Calculated properties

1. SiO₂ on Si₀.₅Ge₀.₅(001) strained to the silicon lattice, Si dangling bond (backed by two Si and one Ge, a centre of the Pb family) near the interface, 0.9 Å into the Si0.5Ge0.5 from interface 1, total charge 0, reaction: Si• + HF → Si-F + H: LC-ωPBE (remark: one path at one site in one model; the released atom ends up bonded, not free; an end point may not be fully relaxed; more than one step, with one saddle converged; not checked against measurements) apparent reaction barrier measured from the isolated neutral dangling bond and gaseous HF 1.25 eV